BNbO4 (I-4) | SCAN (remark: doubtful) | hole mass (harmonic mean over directions) 2.370 m_e